Q: What does PBEsol against the same mixture give for Pr3MgBi5 (P63/mcm) (compare: mixture)?
A: The formation energy with respect to competing phases (PBEsol) is -2 meV/atom.

Q: What does PBEsol against the same mixture give for MgO2 (Pa-3) (compare: mixture)?
A: The formation energy with respect to competing phases (PBEsol) is 93 meV/atom.

Task: estimate the PBEsol against the same mixture result for cubic Co₂RhSn (F4̄3m) (compare: mixture).
Answer: formation energy with respect to competing phases (PBEsol) 185 meV/atom

Task: estimate the PBEsol against the same mixture result for orthorhombic LuCo₂B₆ (Immm) (compare: mixture).
Answer: formation energy with respect to competing phases (PBEsol) 50 meV/atom

Task: estimate the PBEsol against the same mixture result for monoclinic LiLaO₂ (P2₁/c) (compare: mixture).
Answer: formation energy with respect to competing phases (PBEsol) 1 meV/atom

Q: What does PBEsol against the same mixture relaxed again give for trigonal Li₃DyS₃ (P3̄1m) (compare: mixture)?
A: The formation energy with respect to competing phases (PBEsol) is 44 meV/atom.

Task: estimate the PBEsol against the same mixture result for tetragonal LaY₂Ge₆ (P4̄m2) (compare: mixture).
Answer: formation energy with respect to competing phases (PBEsol) 25 meV/atom

Task: estimate the PBEsol against the same mixture result for ZrSiSb (P4/nmm) (compare: mixture).
Answer: formation energy with respect to competing phases (PBEsol) -1 meV/atom

Task: estimate the PBEsol against the same mixture result for orthorhombic BaLu₂ZnO₅ (Pnma) (compare: mixture).
Answer: formation energy with respect to competing phases (PBEsol) 3 meV/atom

Task: estimate the PBEsol against the same mixture result for rhombohedral Y₂Rh₃Si (R3̄m) (compare: mixture).
Answer: formation energy with respect to competing phases (PBEsol) -20 meV/atom

Q: What does PBEsol against the same mixture give for hexagonal SrCuSb (P6₃/mmc) (compare: mixture)?
A: The formation energy with respect to competing phases (PBEsol) is -61 meV/atom.

Q: What does PBEsol against the same mixture give for Li4SbS2Br3 (P21/m) (compare: mixture)?
A: The formation energy with respect to competing phases (PBEsol) is 16 meV/atom.

Q: What does PBEsol against the same mixture give for Ba2LuTaO6 (Fm-3m) (compare: mixture)?
A: The formation energy with respect to competing phases (PBEsol) is -88 meV/atom.

Task: estimate the PBEsol against the same mixture result for rhombohedral PmSmN₂ (R3̄m) (compare: mixture).
Answer: formation energy with respect to competing phases (PBEsol) 1 meV/atom

Q: What does PBEsol against the same mixture relaxed again give for tetragonal TaCo₂Ni₇ (P4/nmm) (compare: mixture)?
A: The formation energy with respect to competing phases (PBEsol) is 31 meV/atom.

Q: What does PBEsol against the same mixture give for rhombohedral CuZr₃S₆ (R3̄) (compare: mixture)?
A: The formation energy with respect to competing phases (PBEsol) is 26 meV/atom.